DFT results

* amorphous In-Zn mixed oxide with a molar In-to-Zn ratio of 1:5, Zn atom (bonded to 4 O; 3.79 Å from the defect) at an O vacancy (charge +2; the missing O was bonded to 4 Zn; nearest metals Zn at 2.0 Å, Zn at 2.4 Å, Zn at 2.4 Å, Zn at 2.5 Å and Zn at 3.2 Å): DFT-r2SCAN (remark: not checked against measurements; a learned potential made the glass; includes a lasting rearrangement of the glass; without the cell's charged background, about 0.2 eV higher per unit of positive charge; with the core hole its sign may differ) initial-state chemical shift of the Zn 1s binding energy from its mean in the defect-free film 0.27 eV, initial-state contribution to the Zn 1s binding energy shift, referenced to the same atom with no defect present 0.23 eV
* amorphous 2:1:3 indium-gallium-zinc oxide, Zn atom (bonded to 4 O; 3.52 Å from the defect) at an O vacancy holding one H (charge +1; as H on metal; the missing O was bonded to 2 In and 1 Zn; nearest metals Zn at 1.8 Å, In at 2.0 Å, In at 2.3 Å, In at 3.3 Å and Zn at 3.5 Å): DFT-r2SCAN (remark: not checked against measurements; a learned potential made the glass; without the cell's charged background, about 0.2 eV higher per unit of positive charge; with the core hole its sign may differ) initial-state chemical shift of the Zn 1s binding energy from its mean in the defect-free film 0.37 eV, initial-state contribution to the Zn 1s binding energy shift, referenced to the same atom with no defect present 0.11 eV
* amorphous In-Zn mixed oxide with a molar In-to-Zn ratio of 1:3, Zn atom (bonded to 4 O; 2.94 Å from the defect) at interstitial H (charge -1; as H on metal; nearest metals Zn at 1.8 Å, Zn at 1.9 Å, In at 2.1 Å, Zn at 2.9 Å and Zn at 3.0 Å): DFT-r2SCAN (remark: not checked against measurements; a learned potential made the glass; usually not the lowest form at this charge; without the cell's charged background, about 0.2 eV higher per unit of positive charge; with the core hole its sign may differ) initial-state chemical shift of the Zn 1s binding energy from its mean in the defect-free film -0.10 eV, initial-state contribution to the Zn 1s binding energy shift, referenced to the same atom with no defect present 0.02 eV
* amorphous 1:3:6 indium-gallium-zinc oxide, Zn atom (bonded to 5 O; 3.89 Å from the defect) at interstitial H (charge -1; as H on metal; nearest metals Zn at 1.7 Å, Zn at 1.7 Å, Zn at 2.9 Å, Ga at 3.0 Å and Zn at 3.3 Å): DFT-r2SCAN (remark: not checked against measurements; a learned potential made the glass; usually not the lowest form at this charge; includes a lasting rearrangement of the glass; without the cell's charged background, about 0.2 eV higher per unit of positive charge; with the core hole its sign may differ) initial-state chemical shift of the Zn 1s binding energy from its mean in the defect-free film -0.12 eV, initial-state contribution to the Zn 1s binding energy shift, referenced to the same atom with no defect present 0.05 eV
* amorphous Ga-Zn oxide (Ga:Zn = 2:1), Zn atom (bonded to 5 O; 3.13 Å from the defect) at an O vacancy (charge +2; the missing O was bonded to 3 Ga; nearest metals Ga at 2.0 Å, Ga at 2.2 Å, Ga at 2.4 Å, Zn at 3.1 Å and Ga at 3.1 Å): DFT-r2SCAN (remark: not checked against measurements; a learned potential made the glass; without the cell's charged background, about 0.2 eV higher per unit of positive charge; with the core hole its sign may differ) initial-state chemical shift of the Zn 1s binding energy from its mean in the defect-free film -0.28 eV, initial-state contribution to the Zn 1s binding energy shift, referenced to the same atom with no defect present -0.11 eV
* amorphous In-Zn mixed oxide with a molar In-to-Zn ratio of 5:1, Zn atom (bonded to 4 O; 2.25 Å from the defect) at interstitial H (charge +1; as a hydroxyl; nearest metals Zn at 2.2 Å, In at 2.5 Å, In at 2.5 Å, Zn at 2.7 Å and In at 2.8 Å): DFT-r2SCAN (remark: not checked against measurements; a learned potential made the glass; without the cell's charged background, about 0.2 eV higher per unit of positive charge; with the core hole its sign may differ) initial-state chemical shift of the Zn 1s binding energy from its mean in the defect-free film 0.20 eV, initial-state contribution to the Zn 1s binding energy shift, referenced to the same atom with no defect present 0.23 eV
* amorphous 1:3:2 indium-gallium-zinc oxide, Zn atom (neighbours O at 1.92, 1.97 and 2.31 Å; H at 1.57 Å; nearest metal Zn at 2.93 Å; 1.57 Å from the defect) at an O vacancy holding one H (charge -1; as H on metal; the missing O was bonded to 1 In, 1 Ga and 1 Zn; nearest metals Zn at 1.8 Å, In at 2.3 Å, Ga at 2.8 Å, Zn at 3.2 Å and Ga at 3.5 Å): DFT-r2SCAN (remark: not checked against measurements; a learned potential made the glass; metals trap two of the electrons, and in HSE06 such forms are almost never as stable as charge +1; includes a lasting rearrangement of the glass; without the cell's charged background, about 0.2 eV higher per unit of positive charge; with the core hole its sign may differ) initial-state chemical shift of the Zn 1s binding energy from its mean in the defect-free film 0.68 eV, initial-state contribution to the Zn 1s binding energy shift, referenced to the same atom with no defect present 0.88 eV
* amorphous 2:3:1 indium-gallium-zinc oxide, Zn atom (neighbours O at 1.91, 1.96, 2.03 and 2.07 Å; nearest metal Ga at 2.98 Å), undefected host, quenched structure no. 1: DFT-r2SCAN (remark: not checked against measurements; a learned potential made the glass) initial-state chemical shift of the Zn 1s binding energy from its mean in the defect-free film 0.39 eV
* amorphous 5:1:6 indium-gallium-zinc oxide, Zn atom (neighbours O at 1.92, 1.97, 2.10 and 2.35 Å; H at 1.64 Å; nearest metal Zn at 2.78 Å; 1.64 Å from the defect) at an O vacancy holding two H (charge 0; as two H on metals; the missing O was bonded to 1 In and 3 Zn; nearest metals Zn at 1.9 Å, Zn at 1.9 Å, In at 2.1 Å, Zn at 2.2 Å and In at 3.6 Å): DFT-r2SCAN (remark: not checked against measurements; a learned potential made the glass; with the core hole its sign may differ) initial-state chemical shift of the Zn 1s binding energy from its mean in the defect-free film 0.29 eV, initial-state contribution to the Zn 1s binding energy shift, referenced to the same atom with no defect present 0.64 eV
* low-density a-InGaZnO4 (ρ = 5.24 g/cm³), Zn atom (bonded to 3 O; to 4 O without the defect; 2.12 Å from the defect) at an O vacancy (charge 0; the missing O was bonded to 1 In and 2 Zn; nearest metals Zn at 1.6 Å, In at 1.8 Å, Zn at 2.1 Å, Zn at 3.8 Å and In at 4.0 Å): DFT-r2SCAN (remark: not checked against measurements; a learned potential made the glass; with the core hole its sign may differ) initial-state chemical shift of the Zn 1s binding energy from its mean in the defect-free film 0.63 eV, initial-state contribution to the Zn 1s binding energy shift, referenced to the same atom with no defect present 0.74 eV
* amorphous 1:1:4 indium-gallium-zinc oxide, Zn atom (bonded to 4 O; 3.88 Å from the defect) at an O vacancy holding one H (charge +1; as H on metal; the missing O was bonded to 1 In and 3 Zn; nearest metals Zn at 1.9 Å, Zn at 1.9 Å, Zn at 1.9 Å, In at 2.4 Å and Zn at 3.4 Å): DFT-r2SCAN (remark: not checked against measurements; a learned potential made the glass; without the cell's charged background, about 0.2 eV higher per unit of positive charge; with the core hole its sign may differ) initial-state chemical shift of the Zn 1s binding energy from its mean in the defect-free film 0.18 eV, initial-state contribution to the Zn 1s binding energy shift, referenced to the same atom with no defect present 0.15 eV
* amorphous 10:1:1 indium-gallium-zinc oxide, Zn atom (bonded to 4 O; 3.38 Å from the defect) at interstitial H (charge -1; as H on metal; nearest metals In at 1.7 Å, In at 2.2 Å, Zn at 2.3 Å, Zn at 3.4 Å and In at 3.5 Å): DFT-r2SCAN (remark: not checked against measurements; a learned potential made the glass; usually not the lowest form at this charge; includes a lasting rearrangement of the glass; without the cell's charged background, about 0.2 eV higher per unit of positive charge; with the core hole its sign may differ) initial-state chemical shift of the Zn 1s binding energy from its mean in the defect-free film 0.26 eV, initial-state contribution to the Zn 1s binding energy shift, referenced to the same atom with no defect present -0.02 eV
* amorphous 2:2:1 indium-gallium-zinc oxide, Zn atom (bonded to 3 O; 2.95 Å from the defect) at interstitial H (charge -1; as a hydroxyl; nearest metals Ga at 2.4 Å, Zn at 2.4 Å, Ga at 2.6 Å, In at 2.8 Å and Zn at 2.9 Å): DFT-r2SCAN (remark: not checked against measurements; a learned potential made the glass; it may ionize in a larger cell; metals trap two of the electrons, and in HSE06 such forms are almost never as stable as charge +1; without the cell's charged background, about 0.2 eV higher per unit of positive charge; with the core hole its sign may differ) initial-state chemical shift of the Zn 1s binding energy from its mean in the defect-free film 0.32 eV, initial-state contribution to the Zn 1s binding energy shift, referenced to the same atom with no defect present 0.21 eV
* amorphous In-Zn oxide (In:Zn = 1:1), Zn atom (neighbours O at 1.96, 1.97 and 1.98 Å; H at 1.76 Å; nearest metal Zn at 2.76 Å; 1.76 Å from the defect) at an O vacancy holding one H (charge +1; as H on metal; the missing O was bonded to 1 In and 3 Zn; nearest metals Zn at 1.7 Å, In at 2.2 Å, Zn at 2.4 Å, Zn at 2.5 Å and In at 3.3 Å): DFT-r2SCAN (remark: not checked against measurements; a learned potential made the glass; without the cell's charged background, about 0.2 eV higher per unit of positive charge; with the core hole its sign may differ) initial-state chemical shift of the Zn 1s binding energy from its mean in the defect-free film 0.51 eV, initial-state contribution to the Zn 1s binding energy shift, referenced to the same atom with no defect present 0.54 eV
* amorphous 1:2:1 indium-gallium-zinc oxide, Zn atom (bonded to 5 O; 2.72 Å from the defect) at interstitial H (charge +1; as a hydroxyl; nearest metals Ga at 2.3 Å, Zn at 2.4 Å, Ga at 2.5 Å, Zn at 2.7 Å and Ga at 2.9 Å): DFT-r2SCAN (remark: not checked against measurements; a learned potential made the glass; without the cell's charged background, about 0.2 eV higher per unit of positive charge; with the core hole its sign may differ) initial-state chemical shift of the Zn 1s binding energy from its mean in the defect-free film -0.17 eV, initial-state contribution to the Zn 1s binding energy shift, referenced to the same atom with no defect present 0.39 eV
* amorphous 2:1:1 indium-gallium-zinc oxide, Zn atom (bonded to 4 O; 3.86 Å from the defect) at interstitial H (charge -1; as H on metal; nearest metals Ga at 1.6 Å, Zn at 2.4 Å, In at 2.7 Å, In at 3.3 Å and In at 3.3 Å): DFT-r2SCAN (remark: not checked against measurements; a learned potential made the glass; usually not the lowest form at this charge; without the cell's charged background, about 0.2 eV higher per unit of positive charge; with the core hole its sign may differ) initial-state chemical shift of the Zn 1s binding energy from its mean in the defect-free film -0.10 eV, initial-state contribution to the Zn 1s binding energy shift, referenced to the same atom with no defect present 0.13 eV
* amorphous 1:1:2 indium-gallium-zinc oxide, Zn atom (bonded to 4 O; 3.30 Å from the defect) at an O vacancy holding one H (charge -1; as H on metal; the missing O was bonded to 2 In and 2 Zn; nearest metals In at 1.7 Å, Zn at 1.9 Å, Zn at 2.0 Å, Zn at 2.6 Å and Zn at 3.3 Å): DFT-r2SCAN (remark: not checked against measurements; a learned potential made the glass; it may ionize in a larger cell; metals trap two of the electrons, and in HSE06 such forms are almost never as stable as charge +1; includes a lasting rearrangement of the glass; without the cell's charged background, about 0.2 eV higher per unit of positive charge; with the core hole its sign may differ) initial-state chemical shift of the Zn 1s binding energy from its mean in the defect-free film 0.14 eV, initial-state contribution to the Zn 1s binding energy shift, referenced to the same atom with no defect present -0.22 eV
* amorphous 3:1:1 indium-gallium-zinc oxide, Zn atom (neighbours O at 1.94, 2.01 and 2.05 Å; H at 1.64 Å; nearest metal In at 3.10 Å; 1.64 Å from the defect) at an O vacancy holding one H (charge -1; as H on metal; the missing O was bonded to 2 In and 2 Zn; nearest metals Ga at 1.6 Å, In at 1.6 Å, Zn at 2.1 Å, Ga at 3.2 Å and Zn at 3.4 Å): DFT-r2SCAN (remark: not checked against measurements; a learned potential made the glass; it may ionize in a larger cell; metals trap two of the electrons, and in HSE06 such forms are almost never as stable as charge +1; without the cell's charged background, about 0.2 eV higher per unit of positive charge; with the core hole its sign may differ) initial-state chemical shift of the Zn 1s binding energy from its mean in the defect-free film 0.17 eV, initial-state contribution to the Zn 1s binding energy shift, referenced to the same atom with no defect present 0.33 eV
* amorphous 4:2:3 indium-gallium-zinc oxide, Zn atom (bonded to 5 O; to 4 O without the defect; 3.58 Å from the defect) at an O vacancy holding one H (charge +1; as H on metal; the missing O was bonded to 2 In and 1 Ga; nearest metals Ga at 1.6 Å, In at 2.1 Å, In at 2.9 Å, In at 3.1 Å and Ga at 3.2 Å): DFT-r2SCAN (remark: not checked against measurements; a learned potential made the glass; without the cell's charged background, about 0.2 eV higher per unit of positive charge; with the core hole its sign may differ) initial-state chemical shift of the Zn 1s binding energy from its mean in the defect-free film -0.42 eV, initial-state contribution to the Zn 1s binding energy shift, referenced to the same atom with no defect present -0.25 eV
* amorphous 3:1:2 indium-gallium-zinc oxide, Zn atom (neighbours O at 1.92, 1.93, 2.01 and 2.07 Å; nearest metal Ga at 3.07 Å; 2.28 Å from the defect) at interstitial H (charge +1; as a hydroxyl; nearest metals Zn at 2.3 Å, Ga at 2.4 Å, Zn at 2.7 Å, In at 2.8 Å and Ga at 2.9 Å): DFT-r2SCAN (remark: not checked against measurements; a learned potential made the glass; without the cell's charged background, about 0.2 eV higher per unit of positive charge; with the core hole its sign may differ) initial-state chemical shift of the Zn 1s binding energy from its mean in the defect-free film 0.43 eV, initial-state contribution to the Zn 1s binding energy shift, referenced to the same atom with no defect present 0.46 eV
* amorphous In-Ga-Zn oxide (In:Ga:Zn = 2:1:2), Zn atom (bonded to 3 O and 1 H; to 4 O without the defect; 1.71 Å from the defect) at an O vacancy holding one H (charge +1; as H on metal; the missing O was bonded to 1 In, 1 Ga and 2 Zn; nearest metals Zn at 2.0 Å, Zn at 2.0 Å, Ga at 2.2 Å, In at 2.9 Å and Zn at 3.1 Å): DFT-r2SCAN (remark: not checked against measurements; a learned potential made the glass; includes a lasting rearrangement of the glass; without the cell's charged background, about 0.2 eV higher per unit of positive charge; with the core hole its sign may differ) initial-state chemical shift of the Zn 1s binding energy from its mean in the defect-free film 0.66 eV, initial-state contribution to the Zn 1s binding energy shift, referenced to the same atom with no defect present 0.63 eV
* amorphous 5:1:3 indium-gallium-zinc oxide, Zn atom (bonded to 5 O; 2.80 Å from the defect) at interstitial H (charge +1; as a hydroxyl; nearest metals In at 2.5 Å, In at 2.7 Å, Zn at 2.8 Å, In at 2.9 Å and In at 3.0 Å): DFT-r2SCAN (remark: not checked against measurements; a learned potential made the glass; without the cell's charged background, about 0.2 eV higher per unit of positive charge; with the core hole its sign may differ) initial-state chemical shift of the Zn 1s binding energy from its mean in the defect-free film -0.03 eV, initial-state contribution to the Zn 1s binding energy shift, referenced to the same atom with no defect present 0.09 eV
* amorphous Ga-Zn mixed oxide with a molar Ga-to-Zn ratio of 1:1, Zn atom (bonded to 4 O; 2.49 Å from the defect) at interstitial H (charge +1; as a hydroxyl; nearest metals Zn at 2.3 Å, Zn at 2.4 Å, Zn at 2.5 Å, Zn at 2.8 Å and Zn at 3.2 Å): DFT-r2SCAN (remark: not checked against measurements; a learned potential made the glass; without the cell's charged background, about 0.2 eV higher per unit of positive charge; with the core hole its sign may differ) initial-state chemical shift of the Zn 1s binding energy from its mean in the defect-free film 0.15 eV, initial-state contribution to the Zn 1s binding energy shift, referenced to the same atom with no defect present 0.48 eV
* amorphous Ga-Zn mixed oxide with a molar Ga-to-Zn ratio of 1:2, Zn atom (bonded to 4 O; 2.33 Å from the defect) at interstitial H (charge +1; as a hydroxyl; nearest metals Zn at 2.3 Å, Ga at 2.4 Å, Ga at 2.8 Å, Zn at 3.0 Å and Zn at 3.1 Å): DFT-r2SCAN (remark: not checked against measurements; a learned potential made the glass; includes a lasting rearrangement of the glass; without the cell's charged background, about 0.2 eV higher per unit of positive charge; with the core hole its sign may differ) initial-state chemical shift of the Zn 1s binding energy from its mean in the defect-free film 0.40 eV, initial-state contribution to the Zn 1s binding energy shift, referenced to the same atom with no defect present 0.37 eV